Simulation summary

Within r²SCAN, C on O's site next to Ca on Hf's site in monoclinic HfO2 (P21/c) (charge +2, on the O site with 3 Hf at 2.04 to 2.14 Å) is found to have a net Bader charge of one hafnium atom located 3.8 Å from the centre of the defect of 2.64 e, a net Bader charge of one hafnium atom located 3.9 Å from the centre of the defect of 2.64 e, a net Bader charge of one oxygen atom located 3.9 Å from the centre of the defect of -1.35 e and a net Bader charge of one oxygen atom located 4.7 Å from the centre of the defect of -1.33 e.